Computed values

We ran BLYP on a copper-on-gallium substitution in LaRh2GaGe (No. 107) (1 in every 5 substituted) and found that its DOS within ~0.4 eV of E_F is 0.544 states/eV per atom.
When a sulfur-on-selenium substitution (3-fold site) in ScSe5 (No. 63) (1 in every 30 substituted) is calculated with optB88-vdW (remark: doubtful: the cells may differ in a second way, such as a distortion that only some of them made, so their differences needn't come from the stated change), the DOS within ~0.4 eV of E_F is 0.478 states/eV per atom.
We ran PBEsol on a neutral interstitial hydrogen atom in TaW2B4 (No. 71) (simulation box of 35 atoms) and found that its DOS within ~0.4 eV of E_F is 0.319 states/eV per atom.
When a film, in (010) orientation, of MgSc3Zn (approximately 10 Å in thickness, {001}-oriented in the parent tetragonal frame, yttrium in place of the outermost scandium) is calculated with HSE06, the calculated E_gap is 0.00 eV.
When Ti10Ga6C (No. 162) is calculated with r²SCAN, the DOS within ~0.4 eV of E_F is 0.841 states/eV per atom.
When an isolated sheet of Sn2InSbSe5 (No. 36) (N = 2 layers) is calculated with r2SCAN+rVV10, the electron affinity is 3.72 eV.
When a neutral S vacancy (next to 2 Sn and 1 Ti) in TiSn2PtS8 (P2/m) (24-atom cell) is calculated with rVV10, the DOS within ~0.4 eV of E_F is 0.205 states/eV per atom.
We ran HISS on the (110) surface of Sc4TiIn5 (No. 123) (6.6 Å thick) and found that its magnetic moment is 0.11 μB/atom.